DFT results

According to DFT (LDA), the (0 0 1) face of SrRhAs in P213 (t_film = 9.7 Å) (remark: doubtful: it includes the strain energy of another functional's geometry) has a surface formation energy of 1.1 J m⁻².
At the DFT-PBEsol level, the (100) surface of ZrMnGe in I4/mmm (11.3 Å film) shows a surface formation energy of 2.3 J m⁻².
At the PET-MAD-S 1.6 (machine-learned potential) level, the (0 1 0) face of MgLa2Pt2Al3 in Cm (t_film = 10.8 Å) shows a surface formation energy of 1.4 J m⁻².
According to LAK, the (0 0 1) face of IrAsTe in P21/c (t_film = 12.4 Å) (remark: doubtful: it includes the strain energy of another functional's geometry) has a surface formation energy of 0.8 J m⁻².